Computed values

Mn5Se8 [No. 12] was studied in DFT-PBEsol, where its calculated density equals 6.527 g/cc, its mean NN distance equals 2.410 Å, its a equals 10.78 Å, its b-axis length equals 7.082 Å, its length of lattice vector c equals 6.045 Å and its ∠(a, c) of the conventional cell equals 91.00 deg.
Within DFT-PBEsol, FeZr6Te2 [No. 189] ((0001) in-plane biaxial strain of -1.5%) is found to have a N(E) within ~0.2 eV of EF of 0.955 states/eV per atom.